TASK gives silicon dangling bond with two Si neighbors and one O neighbor, near the interface of a HfO2/SiO2 bilayer on Si(001) (interface 4 (lower Si(001) face in contact with SiO2), 0.5 Å into the Si) (remark: one site in one model; one charge is only metastable; the same calculation in HSE06 failed its lab check) a defect level (+1/0) above EV of silicon of -0.19 eV.
HSE06 gives a regular Si-Si bond with added F near the interface of nitrided SiO2 on Si(001) (at a depth of 1.2 Å in the Si from interface 1) (remark: one site in one model; a metastable level; the defect moves or rebonds away from this site; this method missed its lab check) a defect level (+1/0) above EV of silicon of 0.88 eV and a defect level (0/-1) above EV of silicon of 0.85 eV.